Computed values

gas-phase reaction InMe2Br → InMe2 + Br; PBE0-D3(BJ) (remark: not checked against measurements); bond dissociation enthalpy, ΔH_298 366.6 kJ/mol; molar reaction entropy Δ_rS_m at 298 K and 1 bar 135 J/(mol K)